first transition state in the aqueous cleavage of the Si-N bond of Si(OH)2-NH in the ring Si(OH)2NH(SiH2NH)3 (a cluster model of silicon nitride) by OH⁻, 3 further explicit waters, etchant at 1 mol/L, associative path; at this point: Si-O forms and H transfer by ωB97M-V/SMD//B3LYP-D4 => WBI(Si–N_leaving) 0.74, charge of the central Si in Knizia's intrinsic atomic orbital scheme 1.80 e, IAO-derived partial atomic charge on the N being displaced -1.19 e, Wiberg bond order (WBO) of the forming silicon–oxygen bond 0.18
4H-silicon carbide, nitrogen-for-carbon substitution, 4H polytype, charge +1, on the C site with 4 Si at 1.88 to 1.90 Å, atom: C with 4 Si at 1.86 to 1.91 Å, 3.1 Å from the defect by r²SCAN => ground-state Bader charge of C -2.73 e, change in C Bader charge relative to the perfect crystal 0.00 e
reaction MnF₄⁺(g) → MnF₃⁺(g) + F(g) by ωB97M-V//ωB97X-D3(BJ) (remark: not checked against measurements) => 0 K dissociation energy 1.98 eV
amorphous In2O3, O atom (bonded to 4 In at 2.09 to 2.28 Å), defect-free, quenched sample 4 by r²SCAN (remark: such values missed their lab check; a learned potential made the glass) => oxygen-17 quadrupolar coupling C_Q -0.55 MHz, quadrupole asymmetry parameter η 0.46
clean TiN(100), O atom (in OH; bonded to H, and to Ti of the surface; donating an H bond to O) of reacted MeSO3H (split into CH3O2S (on Ti) and OH (on Ti)), adsorbed at a surface density of 0.86 × 10¹⁴ per cm² by r2SCAN on r2SCAN+rVV10 geometries (remark: other products may be lower) => Bader charge on O in the ground state -1.19 e, final-state Bader charge of O, including the core-hole charge -0.89 e, increase in the adsorbate's Bader electron population with the core hole (an overestimate of the charge transfer) 0.45
oxidative attack of H₂O₂ on the Si–Si bond of the SiGe model cluster SiH(GeH₃)₂-SiH₃ in aqueous solution, one-step oxidation, [etchant] = 1 M, 3 extra explicit H2O by ωB97M-V/SMD//B3LYP-D4 (remark: this method missed its lab check) => contribution of the gas-phase electronic energy to Δ‡G at T = 25 °C 60.4 kJ/mol, solvation contribution to the Gibbs free energy of activation (implicit solvent, 25 °C) 14.4 kJ/mol, ZPE part of the Gibbs barrier (25 °C) 0.4 kJ/mol, thermal enthalpy contribution to the Gibbs free energy of activation at 25 °C -4.0 kJ/mol, −TΔ‡S (25 °C) 62.6 kJ/mol
InGaZnO₄ in the amorphous state, In atom (neighbours O at 2.06, 2.08, 2.15 and 2.27 Å; nearest metal Ga at 3.08 Å; 1.99 Å from the defect) with the most spin in its sphere at an O vacancy (charge +1; the missing O was bonded to 2 In, 1 Ga and 1 Zn; nearest metals In at 2.0 Å, Zn at 2.2 Å, Ga at 2.3 Å, In at 2.8 Å and Zn at 3.2 Å) by LAK on r2SCAN geometries (remark: a learned potential made the glass; it may ionize in a larger cell; this form is never the stable one in HSE06) => site-projected s spin magnetisation (PAW sphere) 0.105 electrons, p-electron spin moment of the atom within its PAW sphere 0.073 electrons, on-site d spin population (PAW sphere) 0.003 electrons
gas-phase dissociative electron attachment e⁻ + GeMe3(Me-amd) → GeMe3 + Me-amd⁻, Me-amd: N,N'-dimethylacetamidinato by ωB97M-V//ωB97X-D3(BJ) (remark: not checked against measurements) => 0 K thermochemical threshold energy 1.71 eV
amorphous oxide with a metal composition of In:Ga:Zn = 2:1:1, In atom (bonded to 5 O; 3.96 Å from the defect) at an O vacancy holding one H (charge +1; as H on metal; the missing O was bonded to 1 In, 1 Ga and 1 Zn; nearest metals Ga at 1.8 Å, In at 2.3 Å, Zn at 2.6 Å, Ga at 3.3 Å and Zn at 3.5 Å) by HSE06 on r2SCAN geometries (remark: such values missed their lab check, which had only other elements; a learned potential made the glass) => C_Q(¹¹⁵In) -368 MHz
*CH₃I → *CH₃ + *I over Ir(111) by r2SCAN+rVV10//rev-vdW-DF2 (remark: the same calculation in rev-vdW-DF2 missed its lab check) => forward activation barrier from the adsorbed reactant 0.50 eV, TS energy vs. gas-phase reactant -0.76 eV
wurtzite AlN with Yb on 25% of the cation sites, stress-free, one quasi-random Al36Yb12N48 cell by DFT-LDA (remark: the same calculation in r2SCAN+rVV10 missed its lab check) => high-frequency dielectric constant perpendicular to the c axis 5.20, electronic contribution-only relative permittivity ε∞,33, 3 ∥ c 5.38
rutile TiO2 (space group P42/mnm), vacancy of Ti, charge 0, spin 1, about C1 symmetry, nucleus: O with 3 Ti at 1.93 to 2.05 Å, 2.65 Å from the atom with the most spin by r2SCAN on HSE06 geometries (remark: the state is in doubt; in a test radical the isotropic part was over 25% off the all-electron value) => isotropic hyperfine interaction with the oxygen-17 nucleus -3.24 MHz, uniaxial hyperfine constant b of the oxygen-17 nucleus (A∥ = a + 2b) -2.38 MHz